Task: estimate the DFT-PBEsol result for LaBiO3 (space group Pnma).
Answer: ΔH_f -2.3 eV per atom

Task: estimate the DFT (LDA) result for the (10-11) surface plane of ScCr6Ge6 (space group P6/mmm) (7.6 Å thick film) (remark: doubtful).
Answer: spin polarization near the Fermi level -0.69 % and maximum local spin moment 2.329 μ_B

Q: What does M06-2X give for the point defect Hg_Ga (site 2 of 2) in CaGa4O7 (space group C2/c) (1/8 substitution)?
A: The theoretical energy gap between occupied and unoccupied states is 4.521 eV, the net spin magnetization integrated over the cell is 1 μ_B and the maximum local spin moment is 0.655 μ_B.

Q: What does DFT-PBEsol give for the (110) surface plane of Ti2FeCoSb2 (space group I-42d) (4.1 Å thick film)?
A: The nearest-neighbor distance averaged over all atoms is 2.209 Å, the slab thickness between the outermost nuclei is 2.569 Å and the shortest interatomic contact is 1.993 Å.

Task: estimate the rVV10 result for the neutral point defect v_Hg in HgP2 (space group P-3m1) (supercell of 27 atoms, under phosphorus-rich conditions).
Answer: defect formation energy 0.4 eV

Task: estimate the MGGAC result for the point defect Al_Mn (site 2 of 2) in α-manganese molybdate (space group C2/m) (x_Al = 25%) (remark: not the ground state).
Answer: theoretical largest gap near E_F 0.834 eV and theoretical energy gap between occupied and unoccupied states 0.335 eV

Q: What does DFT-r2SCAN give for MgCu3S2Te2 (space group C2) (remark: doubtful: it includes the strain energy of another functional's geometry)?
A: The mixing enthalpy with respect to I-42d Cu2STe and I-42d Mg2STe is 54.34 meV atom⁻¹.

Q: What does mBEEF give for the point defect La_Ti in half-Heusler TiPtGe (space group F-43m) (1/8 substitution) (remark: doubtful: the moment doesn't fit the electron count, so bands are partly filled on this k-mesh)?
A: The net spin magnetization integrated over the cell is 0.788 μ_B and the maximum local spin moment is 0.090 μ_B.

Q: What does BEEF-vdW give for the point defect Ta_Ir in CrIr3 (space group Pm-3m) (1/24 substitution)?
A: The D(E) averaged from about 0.4 eV below to about 0.4 eV above E_F is 0.824 states/eV per atom, the spin polarization near the Fermi level is 32.57 %, the net spin magnetization integrated over the cell is 10.91 μ_B and the maximum local spin moment is 1.854 μ_B.

Q: What does DFT-r2SCAN give for Sn2Pb2GeSTe4 (space group Imm2)?
A: The cell volume per atom is 32 Å^3/atom.

Q: What does optB88-vdW give for CsYCdBr6 (space group P312) (remark: doubtful: it includes the strain energy of another functional's geometry)?
A: The ΔH_f is -1.9 eV per atom.

Task: estimate the LAK result for InGa3Te3Se (space group P3m1).
Answer: theoretical largest gap near E_F 0.905 eV and theoretical energy gap between occupied and unoccupied states 0.905 eV